Calculated properties

We ran DFT (LDA) on orthorhombic Sn4SSe2Te (Cmmm) and found that its volume per atom is 26.6 Å³ per atom.
We ran optB88-vdW on GeTe (Pmn21) and found that its lowest ω_opt(Γ) (< 0 if imaginary) is 40.66 cm⁻¹.